First-principles data

| crystal | system | theory | remark | log10 kf(200 °C) in s⁻¹ | log10 kf(300 °C) in s⁻¹ | log10 kf(400 °C) in s⁻¹ |
|---|---|---|---|---|---|---|
| reaction Ru(dmpd)2* → Ru(dmpd)* + dmpd* on Ru(10-15) precovered with 1.2 dmpd per nm² | 1.69 nm² cell, dmpd: 2,4-dimethylpentadienyl | harmonic transition-state theory on rev-vdW-DF2 | this method missed its lab check on clean surfaces' barriers; an adsorbed state may be short-lived; a lower path may have been missed; the saddle is mainly another motion than the bond's breaking; may be too fast, as any rise to the separated fragments isn't counted; DFT didn't follow the whole path | 9.2 | 10.0 | 10.5 |